[PBEsol] Sc2InGaO6 in P-3m1, at 1.5 GPa: wavenumber of the lowest-lying optical phonon at the Brillouin zone centre (negative if imaginary) = 68.95 cm⁻¹
[r2SCAN] rhombohedral BaNiF6 in R-3m, under uniaxial strain of +2% in the [1-100] direction, other dimensions fixed: wavenumber of the lowest-lying optical phonon at the Brillouin zone centre (negative if imaginary) = -31.27 cm⁻¹, mean electronic dielectric constant ε∞ = 2.840, n∞ (orientational average) = 1.685
[PBEsol] tetragonal Rb2SCl4I2 in I4/mmm: wavenumber of the lowest-lying optical phonon at the Brillouin zone centre (negative if imaginary) = 23.65 cm⁻¹
[PBEsol] Au2HPS4 in P1: wavenumber of the lowest-lying optical phonon at the Brillouin zone centre (negative if imaginary) = 46.75 cm⁻¹, mean electronic dielectric constant ε∞ = 6.382, n∞ (orientational average) = 2.526
[rigid-ion Morse (force field)] monoclinic Zr3GeO8 in C2/m: wavenumber of the lowest-lying optical phonon at the Brillouin zone centre (negative if imaginary) = 168.5 cm⁻¹
[r2SCAN] orthorhombic SnCSi in Imm2, +2.4% biaxial strain parallel to (001): wavenumber of the lowest-lying optical phonon at the Brillouin zone centre (negative if imaginary) = 94.32 cm⁻¹
[rev-vdW-DF2] KCuI2 in I-42d (remark: doubtful: it relaxed to a cell whose proportions differ from the given one's by over 8%): wavenumber of the lowest-lying optical phonon at the Brillouin zone centre (negative if imaginary) = 30.56 cm⁻¹
[PBEsol] trigonal SrZnCdF6 in P312: wavenumber of the lowest-lying optical phonon at the Brillouin zone centre (negative if imaginary) = 62.18 cm⁻¹, mean electronic dielectric constant ε∞ = 2.350, n∞ (orientational average) = 1.533
[PET-OMat-S (machine-learned potential)] monoclinic Co2NiSi3 in C2/m: wavenumber of the lowest-lying optical phonon at the Brillouin zone centre (negative if imaginary) = 177.6 cm⁻¹
[r2SCAN] FeSi-type RuSi in P2_13, uniaxial strain ∥ [110]: -1%: wavenumber of the lowest-lying optical phonon at the Brillouin zone centre (negative if imaginary) = 166.4 cm⁻¹
[r2SCAN] MnHfF6 in R-3, on the lattice of MnTiF6: wavenumber of the lowest-lying optical phonon at the Brillouin zone centre (negative if imaginary) = 110.3 cm⁻¹
[SevenNet-0 (machine-learned potential)] orthorhombic BiNbO4 in Cmc2_1: wavenumber of the lowest-lying optical phonon at the Brillouin zone centre (negative if imaginary) = -84.06 cm⁻¹
[PET-OMat-S (machine-learned potential)] cubic ScAgCuIn in F-43m, -1% biaxial strain parallel to (001): wavenumber of the lowest-lying optical phonon at the Brillouin zone centre (negative if imaginary) = 100.2 cm⁻¹
[MACE-MPA-0 (machine-learned potential)] hexagonal Ta4GaC2P in P-6m2: wavenumber of the lowest-lying optical phonon at the Brillouin zone centre (negative if imaginary) = 67.98 cm⁻¹
[PET-OMat-S (machine-learned potential)] trigonal AlBP2 in P3m1: wavenumber of the lowest-lying optical phonon at the Brillouin zone centre (negative if imaginary) = 79.82 cm⁻¹
[PBEsol] orthorhombic SrZrO3 in Pnma, under +6.75% shear between [010] and [100]: wavenumber of the lowest-lying optical phonon at the Brillouin zone centre (negative if imaginary) = 80.48 cm⁻¹, mean electronic dielectric constant ε∞ = 4.686, n∞ (orientational average) = 2.165
[MEAM (force field)] tetragonal Ti3Pt4 in I4/mmm: wavenumber of the lowest-lying optical phonon at the Brillouin zone centre (negative if imaginary) = 83.20 cm⁻¹
[MACE-MPA-0 (machine-learned potential)] tetragonal Mn2FeAl in P4/mmm, cell parameters taken from Mn2FeGa: wavenumber of the lowest-lying optical phonon at the Brillouin zone centre (negative if imaginary) = 124.9 cm⁻¹
[PBEsol] tetragonal BeZnSn2N4 in I-4: wavenumber of the lowest-lying optical phonon at the Brillouin zone centre (negative if imaginary) = 150.8 cm⁻¹
[r2SCAN] monoclinic NaSr2LaSe4 in P2/m, -1% biaxial strain parallel to (001): wavenumber of the lowest-lying optical phonon at the Brillouin zone centre (negative if imaginary) = 64.86 cm⁻¹, mean electronic dielectric constant ε∞ = 5.136, n∞ (orientational average) = 2.266
[PBEsol] tetragonal CuAgCoBr4 in I-4, under uniaxial strain of +3% in the [110] direction, other dimensions fixed: wavenumber of the lowest-lying optical phonon at the Brillouin zone centre (negative if imaginary) = 35.24 cm⁻¹
[HSE06] tetragonal RhNi3Zn4 in P4/mmm: wavenumber of the lowest-lying optical phonon at the Brillouin zone centre (negative if imaginary) = 85.05 cm⁻¹
[PET-OMAD-S (machine-learned potential)] tetragonal Zr5Nb3 in P4/mmm: wavenumber of the lowest-lying optical phonon at the Brillouin zone centre (negative if imaginary) = 34.94 cm⁻¹
[PBEsol] B2NP in P-4m2, +2.4% biaxial strain in the (001) plane: wavenumber of the lowest-lying optical phonon at the Brillouin zone centre (negative if imaginary) = 396.5 cm⁻¹, mean κ_lat (T = 300 K) = 58.24 W/(m·K), lattice thermal conductivity κ⊥ (normal to c) at 300 K = 58.63 W/(m·K), average lattice thermal conductivity of the isotopically pure crystal at 300 K = 60.73 W/(m·K)
[r2SCAN] trigonal Nb2CuCS2 in P3m1, 5 GPa: wavenumber of the lowest-lying optical phonon at the Brillouin zone centre (negative if imaginary) = 98.25 cm⁻¹
[r2SCAN] orthorhombic CaAg3Ga2 in Cmmm, (001) plane strained biaxially by +2%, remaining dimensions unchanged: wavenumber of the lowest-lying optical phonon at the Brillouin zone centre (negative if imaginary) = 52.95 cm⁻¹
[r2SCAN] monoclinic NaRbBi2Te4 in C2: wavenumber of the lowest-lying optical phonon at the Brillouin zone centre (negative if imaginary) = 23.55 cm⁻¹, mean electronic dielectric constant ε∞ = 8.215, n∞ (orientational average) = 2.866
[HISS] tetragonal Li2Cu2TiS4 in I-42m: wavenumber of the lowest-lying optical phonon at the Brillouin zone centre (negative if imaginary) = 82.23 cm⁻¹
[r2SCAN] rhombohedral ZnAl4P4S in R3m, cell parameters taken from ZnGa4P4S: wavenumber of the lowest-lying optical phonon at the Brillouin zone centre (negative if imaginary) = 63.79 cm⁻¹
[r2SCAN] tetragonal MnCuN in P4/nmm, 12 GPa: wavenumber of the lowest-lying optical phonon at the Brillouin zone centre (negative if imaginary) = 123.2 cm⁻¹
[PBEsol] cubic Cu2O in Pn-3m, under +3% shear between [110] and [001]: wavenumber of the lowest-lying optical phonon at the Brillouin zone centre (negative if imaginary) = 66.26 cm⁻¹
[rVV10] rhombohedral Bi2N in R-3m: wavenumber of the lowest-lying optical phonon at the Brillouin zone centre (negative if imaginary) = -113.9 cm⁻¹